First-principles data

formula  symmetry  case  functional  remark  E_surf [J/m²]  experiment
AgGaO2  P3m1  (11-20) surface, 6.2 Å film  MACE-MPA-0 (machine-learned potential)  -  0.10  -
ω-titanium  -  (0001) face, thickness t = 9.3 Å  PBE  doubtful: it includes the strain energy of another functional's geometry  1.86  Ti (phase not stated): mean surface energy 1.7 J/m² (high temperature, printed temperature unit doubtful)
beta-tungsten disilicide  -  (0001) face, thickness t = 6.6 Å  PW91  doubtful: it includes the strain energy of another functional's geometry  1.93  -
trigonal InGaNAs  P3m1  (11-20) face, thickness t = 7.4 Å  PET-OMat-S (machine-learned potential)  -  -0.10  -
cubic titanium disulfide  -  (001) face, thickness t = 12.0 Å  PET-OMat-S+D3(BJ) (machine-learned potential)  -  0.69  -
hexagonal CoCu  P-6m2  (11-20) face, thickness t = 7.5 Å  PBE  -  1.94  -
D022-TiGa3  I4/mmm  (100) surface, 7.5 Å film  RPBE  doubtful: it includes the strain energy of another functional's geometry  1.20  -
molybdenum  -  (110) face, thickness t = 4.4 Å  PBE  doubtful: it includes the strain energy of another functional's geometry  2.76  Mo (bcc, Im-3m): mean surface energy 2.2 J/m²